DFT results

A (102)-oriented surface of KNbF6 (potassium hexafluoroniobate) (space group P42/mcm) (F-terminated, with F and F beneath, from the bulk band edges) was studied in DFT-HSE06, where its E_vac − E_VBM equals 11.18 eV.